Computed values

At the r²SCAN+U level, tetragonal K<sub>2</sub>MnCl<sub>4</sub>·2H<sub>2</sub>O [#121] shows a net moment of 0.0 μB per atom.
At the r²SCAN+U level, tetragonal MgNbMoO<sub>6</sub> [#102] shows a net moment of 0.1 μB per atom.
At the r²SCAN level, orthorhombic MnGa<sub>2</sub>PoO<sub>8</sub> [#65] shows a net moment of 0.0 μB per atom.
At the r²SCAN level, orthorhombic VPd<sub>6</sub>Zn<sub>5</sub> [#65] shows a net moment of 0.0 μB per atom.
According to r²SCAN, monoclinic Y<sub>8</sub>PtCu<sub>2</sub> [#12] has a net moment of 0.1 μB per atom.
According to r²SCAN+U+rVV10, monoclinic TlMoHBr<sub>6</sub> [#5] has a net moment of 0.0 μB per atom.
According to r²SCAN+U, monoclinic BaV(AsO<sub>4</sub>)<sub>2</sub> [#12] has a net moment of 0.0 μB per atom.
At the r²SCAN+U+rVV10 level, CuMn5O12 [C2/m] shows a net moment of 0.8 μB per atom.
According to r²SCAN+U+rVV10, Fe(BF4)2 [C2/m] has a net moment of 0.0 μB per atom.
According to r²SCAN, monoclinic Tl<sub>2</sub>Cu<sub>3</sub>PdF<sub>12</sub> [#5] has a net moment of 0.0 μB per atom.
At the r²SCAN+U level, Tl3Cu2CrF9 [C2/m] shows a net moment of 0.3 μB per atom.
At the r²SCAN+rVV10 level, monoclinic HfTa<sub>2</sub>Se<sub>4</sub>S<sub>2</sub> [#6] shows a net moment of 0.0 μB per atom.
At the r²SCAN level, orthorhombic Ta<sub>6</sub>NbFe<sub>5</sub> [#71] shows a net moment of 0.4 μB per atom.
At the r²SCAN level, hexagonal Sc<sub>6</sub>FeIn<sub>2</sub> [#189] shows a net moment of 0.1 μB per atom.
At the r²SCAN level, Mo3Mn3B8 [Pmm2] shows a net moment of 0.0 μB per atom.
At the r²SCAN level, La4PdZn [P4/mcc] shows a net moment of 0.0 μB per atom.
According to r²SCAN, monoclinic Sr<sub>4</sub>RhBi [#15] has a net moment of 0.0 μB per atom.
At the r²SCAN level, tetragonal TiVGe [#139] shows a net moment of 0.0 μB per atom.
At the r²SCAN level, rhombohedral UPuN<sub>2</sub> [#166] shows a net moment of 0.9 μB per atom.
At the r²SCAN+U+rVV10 level, monoclinic K<sub>2</sub>MnVBr<sub>6</sub> [#14] shows a net moment of 0.8 μB per atom.
At the r²SCAN+rVV10 level, triclinic C<sub>16</sub>H<sub>20</sub>CuN<sub>14</sub> [#2] shows a net moment of 0.0 μB per atom.
According to r²SCAN, trigonal LiRaCuF<sub>6</sub> [#149] has a net moment of 0.0 μB per atom.
At the r²SCAN+rVV10 level, CuInCr4Te8 [F-43m] shows a net moment of 0.9 μB per atom.
According to r²SCAN, Ni5PdPt6 [Immm] has a net moment of 0.6 μB per atom.